Relaxed structures from a DFT study of Rh(EtCp)(cod) adsorbed on Rh(211) precovered with 11.2 H per nm²

They can include metastable forms and reference structures, such as a clean host or a free molecule. Learned potentials proposed many of the starting structures, and made any amorphous part.

A slab (C15H41Rh121), relaxed in rev-vdW-DF2 with the first 60 atoms held:
177
Lattice="13.4753 0 0 -2.6951 13.2031 0 0 0 27.5" pbc="T T F"
Rh 6.738 0 6
Rh -0.27 1.32 6
Rh 6.199 2.641 6
Rh -0.808 3.961 6
Rh 5.66 5.281 6
Rh -1.347 6.601 6
Rh 5.121 7.922 6
Rh -1.887 9.242 6
Rh 4.582 10.562 6
Rh -2.426 11.883 6
Rh 2.156 0.44 6.778
Rh 8.624 1.76 6.778
Rh 1.617 3.081 6.778
Rh 8.085 4.401 6.778
Rh 1.078 5.721 6.778
Rh 7.546 7.042 6.778
Rh 0.539 8.362 6.778
Rh 7.007 9.682 6.778
Rh 0 11.002 6.778
Rh 6.468 12.323 6.778
Rh 11.05 0.88 7.556
Rh 4.043 2.2 7.556
Rh 10.511 3.521 7.556
Rh 3.504 4.841 7.556
Rh 9.972 6.161 7.556
Rh 2.965 7.482 7.556
Rh 9.433 8.802 7.556
Rh 2.426 10.122 7.556
Rh 8.894 11.443 7.556
Rh 1.887 12.763 7.556
Rh 0 0 8.334
Rh 6.468 1.32 8.334
Rh -0.539 2.641 8.334
Rh 5.929 3.961 8.334
Rh -1.078 5.281 8.334
Rh 5.39 6.601 8.334
Rh -1.617 7.922 8.334
Rh 4.851 9.242 8.334
Rh -2.156 10.562 8.334
Rh 4.312 11.883 8.334
Rh 8.894 0.44 9.112
Rh 1.887 1.76 9.112
Rh 8.355 3.081 9.112
Rh 1.347 4.401 9.112
Rh 7.816 5.721 9.112
Rh 0.808 7.042 9.112
Rh 7.277 8.362 9.112
Rh 0.27 9.682 9.112
Rh 6.738 11.002 9.112
Rh -0.269 12.323 9.112
Rh 4.312 0.88 9.89
Rh 10.78 2.2 9.89
Rh 3.773 3.521 9.89
Rh 10.241 4.841 9.89
Rh 3.234 6.161 9.89
Rh 9.702 7.482 9.89
Rh 2.695 8.802 9.89
Rh 9.163 10.122 9.89
Rh 2.156 11.443 9.89
Rh 8.624 12.763 9.89
Rh 6.719 0 10.647
Rh 13.193 1.322 10.626
Rh 6.182 2.642 10.649
Rh 12.652 3.955 10.639
Rh 5.645 5.28 10.648
Rh 5.112 7.924 10.642
Rh 4.573 10.561 10.641
Rh 12.11 6.601 10.655
Rh 11.575 9.249 10.655
Rh 11.034 11.87 10.651
Rh 2.131 0.434 11.401
Rh 8.599 1.761 11.42
Rh 1.595 3.076 11.399
Rh 8.066 4.406 11.426
Rh 1.047 5.721 11.403
Rh 7.519 7.037 11.432
Rh 0.505 8.359 11.418
Rh 6.988 9.675 11.426
Rh -0.031 10.985 11.426
Rh 6.432 12.32 11.427
Rh 11.046 0.889 12.186
Rh 4.037 2.202 12.2
Rh 10.504 3.54 12.19
Rh 3.497 4.839 12.191
Rh 9.977 6.165 12.209
Rh 2.954 7.481 12.189
Rh 9.456 8.777 12.19
Rh 2.398 10.111 12.198
Rh 8.895 11.448 12.173
Rh 1.869 12.759 12.196
Rh 0.016 0.011 12.974
Rh 6.425 1.314 13.021
Rh 12.924 2.647 12.992
Rh 5.899 3.964 13.033
Rh 12.392 5.267 13.038
Rh 5.354 6.596 13.037
Rh 11.859 7.901 13.036
Rh 4.799 9.238 13.007
Rh 4.258 11.877 13.031
Rh 11.311 10.583 13.206
Rh 1.818 1.754 13.737
Rh 1.308 4.399 13.69
Rh 0.759 6.998 13.745
Rh -0.268 12.318 13.704
Rh 8.861 0.447 13.786
Rh 8.339 3.087 13.774
Rh 7.839 5.742 13.791
Rh 7.25 8.36 13.802
Rh 0.188 9.655 13.842
Rh 6.7 11.008 13.777
H 7.138 0.088 14.205
H 6.589 2.727 14.194
H 6.075 5.364 14.193
H 5.507 7.996 14.196
H 4.958 10.646 14.191
Rh 10.783 2.209 14.434
Rh 9.09 10.136 14.414
Rh 4.284 0.869 14.499
Rh 3.736 3.524 14.492
Rh 3.165 6.145 14.472
Rh 9.767 7.557 14.548
Rh 2.664 8.781 14.491
Rh 2.096 11.425 14.483
Rh 8.632 12.781 14.478
Rh 10.315 4.78 14.553
H 10.319 13.123 14.639
H 2.536 0.55 14.931
H 8.984 1.855 14.948
H 1.99 3.129 14.914
H 8.461 4.48 14.91
H 0.996 8.315 14.949
H 7.94 7.151 14.962
H 7.265 9.764 14.963
H 6.882 12.409 14.957
Rh 12.09 6.588 15.444
C -1.855 10.782 15.408
H 11.466 0.978 15.483
H 4.498 2.303 15.505
H 3.911 4.941 15.522
H 3.386 7.548 15.519
H 2.801 10.199 15.535
H 2.332 12.829 15.511
H -1.557 11.826 15.603
H 0.83 5.031 15.742
C -0.852 9.737 15.693
H -0.543 3.13 15.784
C 10.322 10.366 16.009
C 10.434 8.909 16.227
C -1.595 8.558 16.27
H 0.015 10.061 16.292
C -0.05 5.082 16.411
C -0.6 3.718 16.719
C 10.436 4.538 16.681
H 9.501 12.232 16.727
H 9.673 6.49 16.81
H 9.407 4.187 16.866
C 10.62 5.963 16.994
H 9.776 8.507 17.006
H 11.121 2.545 17.12
H 0.738 6.945 17.074
C 9.699 11.211 17.109
C -0.081 6.229 17.212
C 11.452 3.587 17.272
H -1.247 8.355 17.291
H 0.113 3.226 17.413
H 8.722 10.783 17.389
H -1.897 11.758 18.091
C 10.611 11.3 18.344
H 11.447 3.738 18.37
C 11.151 6.369 18.374
C -0.802 6.252 18.544
H 10.846 7.41 18.559
H 10.808 10.302 18.765
H -0.539 5.331 19.093
H 10.621 5.769 19.137
H 10.139 11.911 19.126
H -0.426 7.085 19.157

A slab (C15H41Rh121), relaxed in rev-vdW-DF2 with the first 60 atoms held:
177
Lattice="13.4753 0 0 -2.6951 13.2031 0 0 0 27.5" pbc="T T F"
Rh 6.738 0 6
Rh -0.27 1.32 6
Rh 6.199 2.641 6
Rh -0.808 3.961 6
Rh 5.66 5.281 6
Rh -1.347 6.601 6
Rh 5.121 7.922 6
Rh -1.887 9.242 6
Rh 4.582 10.562 6
Rh -2.426 11.883 6
Rh 2.156 0.44 6.778
Rh 8.624 1.76 6.778
Rh 1.617 3.081 6.778
Rh 8.085 4.401 6.778
Rh 1.078 5.721 6.778
Rh 7.546 7.042 6.778
Rh 0.539 8.362 6.778
Rh 7.007 9.682 6.778
Rh 0 11.002 6.778
Rh 6.468 12.323 6.778
Rh 11.05 0.88 7.556
Rh 4.043 2.2 7.556
Rh 10.511 3.521 7.556
Rh 3.504 4.841 7.556
Rh 9.972 6.161 7.556
Rh 2.965 7.482 7.556
Rh 9.433 8.802 7.556
Rh 2.426 10.122 7.556
Rh 8.894 11.443 7.556
Rh 1.887 12.763 7.556
Rh 0 0 8.334
Rh 6.468 1.32 8.334
Rh -0.539 2.641 8.334
Rh 5.929 3.961 8.334
Rh -1.078 5.281 8.334
Rh 5.39 6.601 8.334
Rh -1.617 7.922 8.334
Rh 4.851 9.242 8.334
Rh -2.156 10.562 8.334
Rh 4.312 11.883 8.334
Rh 8.894 0.44 9.112
Rh 1.887 1.76 9.112
Rh 8.355 3.081 9.112
Rh 1.347 4.401 9.112
Rh 7.816 5.721 9.112
Rh 0.808 7.042 9.112
Rh 7.277 8.362 9.112
Rh 0.27 9.682 9.112
Rh 6.738 11.002 9.112
Rh -0.269 12.323 9.112
Rh 4.312 0.88 9.89
Rh 10.78 2.2 9.89
Rh 3.773 3.521 9.89
Rh 10.241 4.841 9.89
Rh 3.234 6.161 9.89
Rh 9.702 7.482 9.89
Rh 2.695 8.802 9.89
Rh 9.163 10.122 9.89
Rh 2.156 11.443 9.89
Rh 8.624 12.763 9.89
Rh 13.194 1.315 10.637
Rh 12.66 3.961 10.637
Rh 12.116 6.601 10.634
Rh 11.574 9.241 10.638
Rh 4.567 10.561 10.636
Rh 11.03 11.879 10.644
Rh 4.024 13.198 10.645
Rh 6.18 2.642 10.656
Rh 5.647 5.278 10.656
Rh 5.103 7.916 10.657
Rh 2.132 0.434 11.407
Rh 8.594 1.75 11.411
Rh 1.591 3.09 11.429
Rh 8.06 4.395 11.405
Rh 1.058 5.702 11.448
Rh 7.522 7.034 11.403
Rh 0.509 8.35 11.429
Rh 6.982 9.68 11.398
Rh -0.03 10.985 11.421
Rh 6.44 12.319 11.408
Rh 11.043 0.873 12.189
Rh 4.036 2.216 12.206
Rh 10.507 3.516 12.179
Rh 3.499 4.85 12.208
Rh 9.96 6.159 12.181
Rh 2.962 7.46 12.21
Rh 9.432 8.802 12.178
Rh 2.432 10.116 12.177
Rh 8.882 11.441 12.192
Rh 1.877 12.767 12.193
Rh 6.445 1.315 13.039
Rh 12.896 2.624 13.004
Rh 12.363 5.28 13.003
Rh 11.813 7.92 13.023
Rh 4.838 9.266 13.019
Rh 11.282 10.555 13.038
Rh 4.301 11.852 13.018
Rh 10.744 13.185 13.03
Rh 5.895 3.963 13.089
Rh 5.367 6.594 13.06
Rh 1.89 1.717 13.69
Rh 8.372 3.078 13.723
Rh 7.822 5.721 13.733
Rh 0.807 7.05 13.737
Rh 7.284 8.381 13.712
Rh 6.697 10.97 13.724
Rh 8.872 0.443 13.757
Rh 0.254 9.681 13.798
Rh -0.28 12.336 13.758
Rh 1.322 4.387 13.93
H -0.471 4.041 14.125
H 7.146 0.061 14.195
H 0.107 1.383 14.157
H 6.564 2.667 14.196
H -0.943 6.674 14.164
H 5.537 8.073 14.172
H -1.49 9.32 14.204
H -2.031 11.974 14.201
H 6.108 5.415 14.357
Rh 4.26 0.862 14.473
Rh 10.711 2.191 14.476
Rh 3.716 3.476 14.506
Rh 10.188 4.829 14.466
Rh 9.638 7.472 14.469
Rh 2.708 8.823 14.473
Rh 9.087 10.103 14.475
Rh 2.163 11.441 14.474
Rh 8.583 12.746 14.493
Rh 3.222 6.139 14.587
H 6.841 12.395 14.946
H 0.941 8.438 14.959
H 0.378 11.102 14.956
H 3.598 7.638 15.405
H 3.093 10.264 15.41
H 11.454 0.972 15.517
H 10.895 3.599 15.525
H 10.455 6.257 15.464
H 9.829 8.891 15.51
H 9.301 11.506 15.522
H 2.423 12.869 15.451
H 7.581 3.59 15.95
H 0.484 2.837 16.031
C 1.299 3.559 15.966
C 1.099 4.978 16.021
Rh 5.276 5.064 16.024
H 0.124 5.456 16.135
H 8.282 7.006 16.311
H 5.999 7.684 16.321
H 3.717 1.313 16.424
C 2.674 3.247 16.404
H 1.268 0.729 16.484
C 2.345 5.605 16.48
C 7.169 4.178 16.783
C 3.26 4.519 16.884
C 6.264 6.823 16.946
H 9.133 4.991 16.99
C 3.006 1.923 17.065
H 5.729 2.637 17.136
H 2.285 6.521 17.071
C 7.733 6.623 17.197
C 1.817 1.024 17.393
C 8.13 5.158 17.422
C 6.073 3.625 17.461
C 5.273 6.319 17.805
H 4.312 6.841 17.797
H 2.165 0.1 17.875
H 3.613 4.515 17.918
H 3.599 2.118 17.974
H 8.059 7.264 18.04
H 1.113 1.527 18.074
H 8.217 4.934 18.499
C 5.741 4.019 18.883
C 5.602 5.55 19.08
H 4.81 3.519 19.191
H 6.533 5.959 19.504
H 6.521 3.619 19.557
H 4.819 5.748 19.827
